Calculated properties

Task: estimate the detailed balance with unit sticking on rev-vdW-DF2 result for Cu(acac)2 adsorbed on Al/Cu-terminated η2-CuAl(001) (axes b < c < a) (acac: acetylacetonate) (remark: this method missed its lab check on binding energies).
Answer: log10(k$_{des}$/s⁻¹) at 200 °C -28.3, log10(k$_{des}$/s⁻¹) at 300 °C -20.1 and log10(k$_{des}$/s⁻¹) at 400 °C -14.5

Task: estimate the detailed balance with unit sticking on rev-vdW-DF2 result for Al(CH3)2Cp adsorbed on Al-terminated NiAl(100) (remark: this method missed its lab check on binding energies; an adsorbate's ring lies on the surface, and has nearly left its metal).
Answer: log10(k$_{des}$/s⁻¹) at 200 °C -8.9, log10(k$_{des}$/s⁻¹) at 300 °C -3.8 and log10(k$_{des}$/s⁻¹) at 400 °C -0.3